Task: estimate the rev-vdW-DF2 result for the reaction RuO(cod)* → RuO* + cod* on Ru(0001) (cod: 1,5-cyclooctadiene) (remark: the saddle has no imaginary mode on a rigid slab; DFT didn't follow the whole path).
Answer: Ru-C distance in the transition state (breaking bond) 2.79 Å, net Bader charge on the adsorbate in the transition state -0.52 e and zero-point correction to the forward barrier -0.12 eV